Calculated properties

HfCeN2 (space group R-3m)
functional: r2SCAN
calculated density: 10.66 g/cm^3
ΔE vs. competing phases: -62 meV per atom
cohesive energy (E_coh): 6.85 eV per atom
density of states at the Fermi level: 0.48 per eV per atom

Mg3ZnTe4 (space group P-43m)
functional: r2SCAN+rVV10
calculated density: 4.20 g/cm^3
ΔE vs. competing phases: 15 meV per atom
cohesive energy (E_coh): 3.03 eV per atom

Sc6SbSe4 (space group Cmcm)
functional: r2SCAN
calculated density: 4.99 g/cm^3
ΔE vs. competing phases: 43 meV per atom
cohesive energy (E_coh): 4.88 eV per atom
density of states at the Fermi level: 0.70 per eV per atom

LiK3Si4 (space group P213)
functional: r2SCAN+rVV10
calculated density: 1.70 g/cm^3
ΔE vs. competing phases: 32 meV per atom
cohesive energy (E_coh): 3.11 eV per atom

PbAl3Au2 (space group R-3m)
functional: r2SCAN
calculated density: 9.00 g/cm^3
cohesive energy (E_coh): 3.75 eV per atom
density of states at the Fermi level: 0.329 per eV per atom

AuHg2CsSi2Te6 (space group P-1)
functional: r2SCAN+rVV10
calculated density: 6.07 g/cm^3
cohesive energy (E_coh): 2.80 eV per atom

NaTi7V7O28S (space group P1)
functional: r2SCAN+U
calculated density: 3.67 g/cm^3
ΔE vs. competing phases: 109 meV per atom

SrLaNiSn (space group Pnma)
functional: r2SCAN
calculated density: 5.93 g/cm^3
ΔE vs. competing phases: 183 meV per atom
cohesive energy (E_coh): 3.87 eV per atom
density of states at the Fermi level: 0.74 per eV per atom

Rh7Au5Be10 (space group Amm2)
functional: r2SCAN
calculated density: 11.54 g/cm^3
ΔE vs. competing phases: 40 meV per atom
cohesive energy (E_coh): 4.72 eV per atom
density of states at the Fermi level: 0.27 per eV per atom

Ta8In5N10 (space group P4/n)
functional: r2SCAN
calculated density: 10.54 g/cm^3
ΔE vs. competing phases: 217 meV per atom
cohesive energy (E_coh): 6.19 eV per atom
density of states at the Fermi level: 0.31 per eV per atom

Li16Ba6Pd7 (space group Fm-3m)
functional: r2SCAN
calculated density: 4.33 g/cm^3
ΔE vs. competing phases: 62 meV per atom
cohesive energy (E_coh): 2.51 eV per atom
density of states at the Fermi level: 0.55 per eV per atom

Sc5C2N2 (space group R-3m), spin polarisation off
functional: r2SCAN+rVV10
calculated density: 3.64 g/cm^3
cohesive energy (E_coh): 6.44 eV per atom
density of states at the Fermi level: 0.166 per eV per atom